First-principles data

Crystal  Space group  Case  Functional  Result  measured
akimotoite (MgSiO3)  -  +1.5% (11-20) biaxial strain  r²SCAN  optical absorption threshold at 10 per micron 7.680 eV; power reflection coefficient at 589 nm 6.936 %; real part of the complex refractive index at 589 nm 1.715; optical extinction coefficient at a wavelength of 589 nm 0.000; real part of the complex refractive index at 193 nm 1.904; optical extinction coefficient at a wavelength of 193 nm 0.000  unstrained MgSiO3 (enstatite): refractive index 1.65 (approximate average index)
Li4CdN2  C2/m  -1.2% biaxial strain in the (0001) plane  r2SCAN+D4  optical absorption threshold at 10 per micron 2.239 eV; power reflection coefficient at 589 nm 28.57 %; real part of the complex refractive index at 589 nm 3.276; real part of the complex refractive index at 193 nm 1.363; optical extinction coefficient at a wavelength of 193 nm 1.151  -
zircon ScVO4  -  uniaxial [001] strain of -3.6%, laterally clamped  r²SCAN  optical absorption threshold at 10 per micron 4.043 eV; power reflection coefficient at 589 nm 16.77 %; real part of the complex refractive index at 589 nm 2.387; optical extinction coefficient at a wavelength of 589 nm 0.000; real part of the complex refractive index at 193 nm 2.514; optical extinction coefficient at a wavelength of 193 nm 1.496  -
TeO2  P42/mbc  -  HSE06+D3(BJ)  optical absorption threshold at 10 per micron 4.899 eV; power reflection coefficient at 589 nm 12.80 %; real part of the complex refractive index at 589 nm 2.114; optical extinction coefficient at a wavelength of 589 nm 0.000; real part of the complex refractive index at 193 nm 2.488; optical extinction coefficient at a wavelength of 193 nm 1.436  TeO2 (P41212): refractive index 2.26 (at 633 nm)
trigonal PbZn7S7Se  P3m1  -  GGA-PBEsol  optical absorption threshold at 10 per micron 2.250 eV; power reflection coefficient at 589 nm 27.66 %; real part of the complex refractive index at 589 nm 3.191; optical extinction coefficient at a wavelength of 589 nm 0.284; real part of the complex refractive index at 193 nm 2.140; optical extinction coefficient at a wavelength of 193 nm 2.143  -
cubic double perovskite Sr2AlTaO6  -  +1.5% biaxial strain in (110), no Poisson relaxation  r²SCAN  optical absorption threshold at 10 per micron 4.798 eV; power reflection coefficient at 589 nm 12.65 %; real part of the complex refractive index at 589 nm 2.104; optical extinction coefficient at a wavelength of 589 nm 0.000; real part of the complex refractive index at 193 nm 1.676; optical extinction coefficient at a wavelength of 193 nm 0.721  -
monoclinic Mg2SiO4  C2/m  -  CAM-B3LYP  optical absorption threshold at 10 per micron 10.51 eV; power reflection coefficient at 589 nm 4.922 %; real part of the complex refractive index at 589 nm 1.570; optical extinction coefficient at a wavelength of 589 nm 0.000; real part of the complex refractive index at 193 nm 1.639; optical extinction coefficient at a wavelength of 193 nm 0.000  Mg2SiO4 (forsterite): refractive index 1.67 (at 589 nm, single value for birefringent crystal)
LaLu2TaO7  Cmcm  -0.75% biaxial strain in the (001) plane  r2SCAN0  optical absorption threshold at 10 per micron 6.994 eV; power reflection coefficient at 589 nm 10.62 %; real part of the complex refractive index at 589 nm 1.967; optical extinction coefficient at a wavelength of 589 nm 0.000; real part of the complex refractive index at 193 nm 2.398; optical extinction coefficient at a wavelength of 193 nm 0.002  -